Simulation summary

Calculations on InAl2N3 (space group Cmc21) with G0W0 from r²SCAN (with r²SCAN's spin-orbit coupling added) yield a calculated least direct gap by G0W0 with spin-orbit coupling of 3.96 eV and a calculated excess of the least direct gap over the band gap by G0W0 with spin-orbit coupling of 0.00 eV.
Calculations on yttrium oxycyanamide (space group P-3m1) with G0W0 from r²SCAN (with r²SCAN's spin-orbit coupling added) yield a calculated least direct gap by G0W0 with spin-orbit coupling of 5.94 eV and a calculated excess of the least direct gap over the band gap by G0W0 with spin-orbit coupling of 0.02 eV.